Calculated properties

| crystal | symmetry | case | method | result |
|---|---|---|---|---|
| Nd2Pd3Sb4 | No. 62 | - | r2SCAN+rVV10 | E_f -0.90 eV atom⁻¹ |
| YNiGaS4 | No. 91 | - | r2SCAN+rVV10 | D_calc 4.09 g/cc; cohesion energy 4.74 eV atom⁻¹ |
| YZr2Te3 | No. 139 | - | r2SCAN+rVV10 | D_calc 6.52 g/cc; energy above the lowest-energy combination of other phases 279 meV atom⁻¹; cohesion energy 4.95 eV atom⁻¹; D(EF) 0.66 per eV per atom |
| Hf5C2 | R-3m | compare: mixture | BEEF-vdW | energy of formation ΔEf at the BEEF-vdW level -0.535 eV atom⁻¹; Bayesian error estimate for the energy of formation (BEEF-vdW) 0.117 eV atom⁻¹; spread of ΔE = E − E(competing-phase mixture) 6 meV atom⁻¹; ensemble probability of stability against decomposition into its competing phases 0.00 % |
| Ti3Si | P42/n | - | r2SCAN | V/N 16.4 Å³/atom |
| RbN | C2/m | - | r2SCAN+rVV10 | net magnetic moment μ 0.00 μB per atom |
| iron diselenide (FeSe2) | No. 122 | - | r2SCAN | shear modulus μ 5 GPa; Young modulus 13 GPa |
| YCoGa | No. 62 | - | r2SCAN | E_f -0.46 eV atom⁻¹ |
| NiPd | No. 166 | - | r2SCAN | bulk modulus K 185 GPa |
| NaFeAlH6 | No. 216 | (210) face, no spin | r2SCAN | valence band maximum below the vacuum level 3.56 eV |
| cyanogen chloride (CNCl) | No. 59 | (010) face | r2SCAN | specific surface energy 0.04 J m-2 |
| FeNi3 | No. 139 | - | r2SCAN | r2SCAN saturation magnetization μ_0M_s 1.38 T; magnetic anisotropy field μ₀H_K calculated self-consistently with r²SCAN -0.9 T; upper bound on the magnetic energy product calculated self-consistently with r²SCAN 0 kJ/m³; hardness parameter κ from self-consistent r2SCAN calculations 0.00 |
| Pd2S | Pbam | - | r2SCAN+rVV10 | net magnetic moment μ 0.00 μB per atom |
| AuRuO2 | C2/m | - | r2SCAN | site magnetic moment (max.) 0.77 μB; volume magnetization μ0M 0.00 T; absolute DOS spin polarization at EF 0.00 % |
| orthorhombic iron ditelluride | - | (101) face, no spin | r2SCAN | valence band maximum below the vacuum level 4.68 eV |
| BaIn2Sn2Sb2 | No. 166 | (01-15) face | r2SCAN | specific surface energy 0.49 J m-2 |